| Crystal | Symmetry | System | Functional | Result |
|---|---|---|---|---|
| Sc2InAlN4 | R3m | +2.25% biaxial strain in the (0001) plane, other dimensions held | AM05 | calculated band gap 0.9 eV |
| cubic perovskite CaFeO3 | Pm-3m | - | rVV10+U | magnetic moment 0.8 μB/atom |